Compound; Space group; Theory; Atomic volume [Å^3/atom]
monoclinic LiAu3Ti2O6; C2/m, no. 12; DFT-r2SCAN; 12.2
monoclinic dialuminum trisulfide; Cc, no. 9; HSE06+D3; 20.6
trigonal Ti3Te2O12; P321, no. 150; DFT-r2SCAN; 12.2
tetragonal LiH4F5; I4/m, no. 87; r2SCAN+rVV10; 8.1